Calculated properties

tetragonal Tl2ZnF4 (space group #139) | HSEsol | calculated Eg: 4.65 eV